1. orthorhombic WAl<sub>2</sub> (No. 63): r²SCAN+rVV10+SOC electronic density of states near the Fermi level (within about 0.2 eV) 0.244 states/eV per atom
2. Sc2GaAl3 (Pmm2): DFT-PBEsol electronic density of states near the Fermi level (within about 0.2 eV) 0.374 states/eV per atom, shear modulus (VRH average) 69.47 GPa, Young's modulus (Voigt–Reuss–Hill average) 165.7 GPa, polarization-averaged intraband plasma energy 4.440 eV, mean ρ<sub>0</sub> × λ over crystal directions 15.99 10⁻¹⁶ Ω m², Hill-averaged Poisson ratio 0.192
3. tetragonal HfTaAg (No. 129): hybrid DFT (HSE06) electronic density of states near the Fermi level (within about 0.2 eV) 0.642 states/eV per atom
4. tetragonal Au<sub>2</sub>MgZnAs<sub>2</sub> (No. 115): DFT-PBEsol electronic density of states near the Fermi level (within about 0.2 eV) 0.217 states/eV per atom
5. tetragonal CeCoIrGe<sub>2</sub> (No. 119): DFT (LDA) electronic density of states near the Fermi level (within about 0.2 eV) 1.992 states/eV per atom, spin polarization near E<sub>F</sub> 37.94 %, max. atomic spin moment m<sub>s</sub> 0.266 Bohr magnetons
6. tetragonal TaTi<sub>2</sub>Ru<sub>3</sub> (No. 123): revTPSS electronic density of states near the Fermi level (within about 0.2 eV) 0.569 states/eV per atom
7. tetragonal Nb<sub>3</sub>IrNi<sub>2</sub> (No. 123), keeping the Nb<sub>3</sub>IrPt<sub>2</sub> lattice: DFT (r2SCAN) electronic density of states near the Fermi level (within about 0.2 eV) 0.980 states/eV per atom
8. tetragonal BaAuIn<sub>3</sub> (No. 107): r²SCAN-L electronic density of states near the Fermi level (within about 0.2 eV) 0.402 states/eV per atom
9. monoclinic Pd<sub>5</sub>Al (No. 12): LAK electronic density of states near the Fermi level (within about 0.2 eV) 0.691 states/eV per atom
10. monoclinic VSeTe (No. 12): DFT-PBEsol electronic density of states near the Fermi level (within about 0.2 eV) 0.672 states/eV per atom, spin polarization near E<sub>F</sub> -9.42 %, shear modulus (VRH average) 18.37 GPa, Young's modulus (Voigt–Reuss–Hill average) 45.54 GPa, max. atomic spin moment m<sub>s</sub> 0.771 Bohr magnetons, Hill-averaged Poisson ratio 0.239
11. hexagonal Ru<sub>5</sub>Ni (No. 187), uniaxial strain ε = +3.6% along [1-100]: mBEEF electronic density of states near the Fermi level (within about 0.2 eV) 0.870 states/eV per atom, strain energy per atom 21.34 meV per atom, uniaxial tensile stress (negative in compression) 15.20 GPa
12. anti-ThCr2Si2-type La<sub>2</sub>BiO<sub>2</sub>, +0.8% biaxial strain parallel to (001): v2-sregTM electronic density of states near the Fermi level (within about 0.2 eV) 0.164 states/eV per atom
13. GaGeSb (P-3m1): optPBE-vdW electronic density of states near the Fermi level (within about 0.2 eV) 0.097 states/eV per atom
14. ScInGaAl (Pmmm): DFT-PBEsol electronic density of states near the Fermi level (within about 0.2 eV) 0.428 states/eV per atom, shear modulus (VRH average) 42.95 GPa, Young's modulus (Voigt–Reuss–Hill average) 109.0 GPa, Hill-averaged Poisson ratio 0.269, polycrystalline P-wave velocity 4.853 km s⁻¹, isotropic aggregate V<sub>S</sub> 2.729 km s⁻¹
15. hexagonal LaCuIn (No. 194): vdW-DF-C09 electronic density of states near the Fermi level (within about 0.2 eV) 0.803 states/eV per atom
16. orthorhombic Fe<sub>5</sub>Si (No. 65): r²SCAN+rVV10 electronic density of states near the Fermi level (within about 0.2 eV) 0.547 states/eV per atom, spin polarization near E<sub>F</sub> -35.24 %, max. atomic spin moment m<sub>s</sub> 2.767 Bohr magnetons